Calculated properties

Calculations on the (100) Aurivillius-phase strontium bismuth tantalate surface (Cmc21) with r2SCAN meta-GGA yield a surface energy of 0.95 J m-2. Calculations on the (101) Sc2Al3 surface (Fdd2) with r2SCAN meta-GGA yield a surface energy of 1.41 J m-2. Calculations on the (10-10) 6H-LiBa3Ir2O9 surface with r2SCAN meta-GGA yield a surface energy of 0.64 J m-2. Calculations on the (101) Ti8ON3 surface (Cmmm) with r2SCAN meta-GGA yield a surface energy of 2.31 J m-2. Calculations on the (215) Tb5AgTl4 surface (P4/mmm) with r2SCAN meta-GGA yield a surface energy of 0.98 J m-2. Calculations on the (011) SrIn2Se4 surface (Fddd) with r²SCAN+rVV10 yield a surface energy of 0.45 J m-2. Calculations on the (110) Ga2GeTe surface (I-42d) with r2SCAN meta-GGA yield a surface energy of 0.59 J m-2. With r²SCAN+rVV10, we obtain for the (010) CsNdMnS3 surface (Cmcm) a surface energy of 0.38 J m-2. Calculations on the (100) chalcopyrite zinc tin arsenide surface with r²SCAN+rVV10 yield a surface energy of 0.84 J m-2. Calculations on the (112) YMoB3 surface (P21/m) with r2SCAN meta-GGA yield a surface energy of 2.19 J m-2. Calculations on the (100) arsenopyrite-type RuSbTe surface (P21/c) with r²SCAN+rVV10 yield a surface energy of 1.16 J m-2. With r²SCAN+rVV10, we obtain for the (001) surface of Sr2ScNbO6 (P21/c) a surface energy of 1.44 J m-2. Calculations on the (130) surface of Sc3PbS (Cmcm) with r2SCAN meta-GGA yield a surface energy of 0.81 J m-2. Calculations on the (01-18) surface of Li2AgGa2 (R-3m) with r2SCAN meta-GGA yield a surface energy of 0.67 J m-2. With r2SCAN meta-GGA, we obtain for the (110) surface of Zn2PI (I-42d) a surface energy of 0.42 J m-2. Calculations on the (012) Cs2AgNbTe4 surface (Fddd) with r²SCAN+rVV10 yield a surface energy of 0.23 J m-2. Calculations on the (110) CoNi2 surface (Immm) with r2SCAN meta-GGA yield a surface energy of 2.27 J m-2. Calculations on the (110) PbLa3O6 surface (C2/c) with r2SCAN meta-GGA yield a surface energy of 0.70 J m-2. With r2SCAN meta-GGA, we obtain for the (11-20) Lu6PtBi2 surface (P-62m) a surface energy of 0.97 J m-2. With r2SCAN meta-GGA, we obtain for the (110) CaAlTaO5 surface (C2/c) a surface energy of 1.13 J m-2. Calculations on the (10-11) Cr4GaAlC2 surface (P-6m2) with r2SCAN meta-GGA yield a surface energy of 1.98 J m-2. Calculations on the (20-1) LiMgAg4 surface (C2/m) with r2SCAN meta-GGA yield a surface energy of 0.89 J m-2. Calculations on the (001) Cs4HfO4 surface (P21/c) with r2SCAN meta-GGA yield a surface energy of 0.22 J m-2. With r²SCAN+rVV10, we obtain for the (103) surface of In2PbSe (I-42d) a surface energy of 0.47 J m-2. With r²SCAN+rVV10, we obtain for the (111) Ba3PbCl4F4 surface (P4mm) a surface energy of 0.54 J m-2. Calculations on the (110) Th2Au3Al4Si2 surface (Cmmm) with r2SCAN meta-GGA yield a surface energy of 1.41 J m-2. Calculations on the (210) MgCu2-type ScNi2 surface (nonmagnetic calculation) with r2SCAN meta-GGA yield a surface energy of 2.12 J m-2. Calculations on the (310) ZrTa3N4 surface (Pm-3m) with r2SCAN meta-GGA (remark: perhaps lowered by a distortion) yield a surface energy of 1.61 J m-2. With r2SCAN meta-GGA, we obtain for the (031) ZrNiIr surface (Imma) (nonmagnetic calculation) a surface energy of 2.29 J m-2. With r²SCAN+rVV10, we obtain for the (112) AgZnGaPo3 surface (Cm) a surface energy of 0.34 J m-2. With r²SCAN+rVV10, we obtain for the (023) BaGa2Se4 surface (Cccm) (remark: may be polar) a surface energy of 0.53 J m-2. With r2SCAN meta-GGA, we obtain for the (001) TbScGe surface (I4/mmm) a surface energy of 0.93 J m-2.